Simulation summary

formula; space group; system; method; remark; result
LiBa2LaTi4O12; I4/mmm; -; PBEsol; doubtful: it includes the strain energy of another functional's geometry; heat of formation -3.11 eV/atom
monoclinic In2AlAsSb2; No. 6; +0.5% biaxial strain in the (010) plane; PBE; -; "E(ε) − E(0) 0.429 meV per atom; average in-plane stress (tensile positive) 0.448 GPa"
rhombohedral AlCrCSi; No. 160; at 6 GPa; PBE; -; net magnetization 0.13 Bohr magnetons per atom
tetragonal CsGaRe2O6; No. 123; -; MACE-MPA-0 (machine-learned potential); -; heat of formation -1.41 eV/atom
Ba2SbTaS6; R-3; -; PBE; -; cell volume per atom 25.9 Å3/atom
tetragonal Sc2In2AlN5; No. 107; -; PET-OMat-S (machine-learned potential); -; lowest ω_opt(Γ) (< 0 if imaginary) -190.3 cm-1
hexagonal YTe; No. 187; +0.75% biaxial strain in the (0001) plane; PBEsol; -; "density of states within about 0.2 eV of the Fermi energy 1.363 states/eV per atom; Fermi velocity averaged over the Fermi surface 2.662 10⁵ m/s"
orthorhombic Al2AsP; No. 44; -; PET-OMAD-S (machine-learned potential); -; lowest ω_opt(Γ) (< 0 if imaginary) 100.2 cm-1
monoclinic YInAlN3; No. 12; -; PBEsol; -; low-frequency dielectric constant 38.8
orthorhombic K2Ag2GeSe4; No. 70; -; r²SCAN; -; cell volume per atom 28.1 Å3/atom
orthorhombic RbAgNiO2; No. 66; -; PBE+U; -; cell volume per atom 16.7 Å3/atom
cubic KNbCl6; No. 216; +1.6% biaxial strain in the (001) plane; PBE+D3(BJ); -; lowest ω_opt(Γ) (< 0 if imaginary) -32.87 cm-1
triclinic MnNiB2P2; No. 1; on the lattice of MnIrB2P2; PBEsol; -; net magnetization 0.47 Bohr magnetons per atom
monoclinic Ir2PtCuAl4; No. 6; +2% uniaxial strain along [100]; PBE; -; theoretical bandgap energy 0.00 eV
rhombohedral BiSb3S2Te4; No. 160; +2.4% biaxial strain in the (001) plane; PBE+D3(BJ); -; cell volume per atom 29.7 Å3/atom
PbNiCl4; C2/m; -; rev-vdW-DF2; doubtful; electron effective mass m* 1.43 m_e
Cd2SSe; R-3m; -; PBE; -; "length of lattice vector a 3.974 Å; unit cell dimension c 19.51 Å; density ρ 6.270 g cm⁻³; average distance from each atom to its closest neighbor 2.795 Å; shortest center-to-vertex distance in the Se coordination polyhedron 2.848 Å; longest Se–neighbour distance in the first coordination sphere 2.848 Å"
orthorhombic HfCoNiSi2; No. 22; F222 order; PBEsol; -; density of states within about 0.4 eV of the Fermi energy 0.645 states/eV per atom
orthorhombic AgAuSn8; No. 21; -; PET-OMat-S (machine-learned potential); -; cell volume per atom 26.5 Å3/atom
Li4SrSe2I2; P4/mmm; +1.5% shear strain between [001] and [100]; PBEsol; -; "E(ε) − E(0) 0.144 meV per atom; shear component of the stress tensor 0.110 GPa"
orthorhombic TlCu2TaS4; No. 40; -2.4% biaxial strain in the (001) plane; CHGNet 0.3.0 (machine-learned potential); -; "E(ε) − E(0) 2.147 meV per atom; average in-plane stress (tensile positive) -0.591 GPa"
orthorhombic BAl3As4; No. 38; +3% biaxial strain in the (100) plane; PBEsol; -; "E(ε) − E(0) 19.85 meV per atom; average in-plane stress (tensile positive) 4.999 GPa"
GaAlO3; R-3; -1.2% uniaxial strain along [0001]; PBE; -; "directionally averaged hole effective mass (harmonic mean) 1.650 m_e; E(ε) − E(0) 1.570 meV per atom; σ (uniaxial, tension positive) -4.048 GPa"
Pd; -; -; revPBE; -; "density of states within about 0.2 eV of the Fermi energy 2.244 states/eV per atom; Fermi velocity averaged over the Fermi surface 2.744 10⁵ m/s"
AlB3N3As; P3m1; -; r2SCAN+rVV10; -; density of states within about 0.2 eV of the Fermi energy 0.106 states/eV per atom
trigonal MgCu2ZnO4; No. 156; -; PBE; doubtful: it includes the strain energy of another functional's geometry; heat of formation -1.20 eV/atom
CaMgCl4; C2/m; -; PBE+D3(BJ); -; electron effective mass m* 0.52 m_e
orthorhombic NiSb2; No. 58; +1.6% biaxial strain in the (010) plane; PET-MAD-S 1.6 (machine-learned potential); without LO-TO splitting; highest-frequency Γ mode without LO–TO splitting 234 cm-1
tetragonal CuNi3Al4; No. 123; on the lattice of PtNi3Al4; AM05; -; density of states within about 0.2 eV of the Fermi energy 0.327 states/eV per atom
hexagonal GaC; No. 194; on the lattice of NbC; PBE; -; "density of states within about 0.2 eV of the Fermi energy 0.475 states/eV per atom; Fermi velocity averaged over the Fermi surface 6.058 10⁵ m/s"
trigonal K2Sb2Ni2O7; No. 164; -; r²SCAN; -; largest local spin magnetic moment μ_spin 1.850 μB
rhombohedral Al2PCl; No. 166; -; PET-OMat-S (machine-learned potential); -; lowest ω_opt(Γ) (< 0 if imaginary) -87.23 cm-1